Compound & Space group & System & Method & Remark & Result \\
\hline
4H-SiC & P63mc & P on C's site next to interstitial H, 4H polytype, charge +1, spin 1/2, on the hexagonal site of C, about Cs symmetry, nucleus: C with 4 Si at 1.86 to 1.90 Å, 4.8 Å from the atom with the most spin & hybrid DFT (HSE06) & this charge is never the stable one & A_iso(¹³C) 13.6 MHz; dipolar part of the ¹³C hyperfine interaction, (A∥ − A_iso)/2 2.67 MHz; Voronoi atomic spin population ρ 0.026 electrons; spin-up minus spin-down s occupation in the atom's PAW sphere 0.002 electrons; p-orbital spin population in the atom's PAW sphere 0.013 electrons \\
diamond (carbon) & - & substitutional chlorine, charge +1, spin 1, about C2v symmetry, nucleus: C with 4 C at 1.52 to 1.54 Å, 3.65 Å from the atom with the most spin, mean of 4 alike & DD-PBE0 on HSE06 geometries & - & A_iso(¹³C) 7.46 MHz; dipolar part of the ¹³C hyperfine interaction, (A∥ − A_iso)/2 0.76 MHz; Voronoi atomic spin population ρ 0.012 electrons \\